1. surface-bound Si(CH3)3(OC(CF3)(CHC(CF3)(O))) on Cu(111): detailed balance with unit sticking on optB88-vdW//rev-vdW-DF2 (remark: the same calculation in rev-vdW-DF2 missed its lab check on binding energies) log₁₀ of the desorption rate coefficient in s⁻¹ at 200 °C 9.1, log₁₀ of the desorption rate coefficient in s⁻¹ at 300 °C 10.9, log₁₀ of the desorption rate coefficient in s⁻¹ at 400 °C 12.2
2. gaseous SnCl4⁻, doublet, anion of: tin tetrachloride: ωB97X-D3(BJ) Hirshfeld charge on Sn 0.34 e, minimum Hirshfeld charge on a single Cl atom -0.37 e, most positive stockholder (Hirshfeld) charge of any Cl atom -0.31 e, unpaired spin population on tin from Hirshfeld analysis 0.41, lowest Hirshfeld spin population on a single Cl atom 0.07, most positive spin population of an individual chlorine atom from Hirshfeld analysis 0.22
3. β-silicon nitride, H_i-Ti_Si pair, charge -1, Cs symmetry, local vibrational mode: the 3rd highest of 8: RPBE at r2SCAN's lattice harmonic vibrational frequency 1357 cm-1
4. aqueous [In(C5HF6O2)(H2O)4]²⁺, octahedral, singlet, ligand bound by 2 carbonyl O; ligand, in any protonation state: hexafluoroacetylacetonate: ωB97M-V/SMD//B3LYP-D4 with no outer waters orbital energy of the HOMO -10.051 eV, ε_LUMO (orbital may be diffuse) -0.791 eV, ΔE_solv (continuum model) -992.9 kJ mol⁻¹, electric dipole moment μ (centre-of-mass origin) 26.99 D